Y3ScO6 (space group R-3), V substituting for Sc (site 1 of 2), 1 in 4 | hybrid DFT (HSE06) | lattice constant a 9.424 Å | lattice constant c 10.83 Å | mean distance from the doped site to its 6 nearest neighbours 2.037 Å | change in volume per atom -1.054 %
Y4GeBi2Te (space group P2/m), point defect As_Te, 1 of 4 replaced | DFT (r2SCAN) | lattice constant a 7.569 Å | lattice constant b 4.340 Å | lattice constant c 7.538 Å | mean distance from the doped site to its 6 nearest neighbours 2.958 Å | change in volume per atom -1.189 %
Cs2CaCd2O4 (space group C2/m), point defect N_O (6-fold site), 1 of 12 replaced | DFT (r2SCAN) | lattice constant a 13.70 Å | lattice constant b 3.794 Å | lattice constant c 9.455 Å | mean distance from the doped site to its nearest neighbour 2.113 Å | change in volume per atom 0.842 %
Sc2CF2, two-dimensional structure | DFT (PBEsol) | lattice constant a 3.246 Å | height between the outermost atoms 4.780 Å
FrCuO (space group Cmcm), point defect F_O, 12.5% F-doped | DFT (r2SCAN) | lattice constant a 6.207 Å | lattice constant b 10.65 Å | lattice constant c 4.996 Å | mean distance from the doped site to its 2 nearest neighbours 1.982 Å | change in volume per atom 1.498 %
V6MoSi (space group Pm-3) | DFT (r2SCAN) | lattice constant a 4.754 Å | density 6.640 g/cm³ | mean distance to the nearest neighbour 2.435 Å | mean distance from Si to its 12 nearest neighbours 2.654 Å
Pd6SnTe2 (space group Cm), point defect Ti_Sn, 1 of 4 replaced | DFT (r2SCAN) | lattice constant a 5.720 Å | lattice constant b 5.720 Å | lattice constant c 10.74 Å | mean distance from the doped site to its 12 nearest neighbours 2.772 Å | change in volume per atom -0.829 %
Sc4Ge3 (space group I-43d) | DFT (r2SCAN) | lattice constant a 8.256 Å
La2CoZnBi (space group P4/mmm) | DFT (PBEsol) | lattice constant a 5.173 Å | lattice constant c 4.666 Å
barium nitride hydride (Ba2NH) (space group R3m), point defect P_N, 1 of 7 replaced | DFT (r2SCAN) | lattice constant a 4.014 Å | lattice constant c 21.25 Å | mean distance from the doped site to its 6 nearest neighbours 3.039 Å | change in volume per atom 4.839 %
Sr5CaZn6 (space group C2/m), La substituting for Sr (site 3 of 3), 1 in 15 | DFT (r2SCAN) | lattice constant a 5.425 Å | lattice constant b 16.33 Å | lattice constant c 7.670 Å | mean distance from the doped site to its 14 nearest neighbours 3.483 Å | change in volume per atom -0.691 %
TaNbCo8Al2 (space group P3m1) | DFT (r2SCAN) | lattice constant a 4.735 Å | lattice constant c 7.687 Å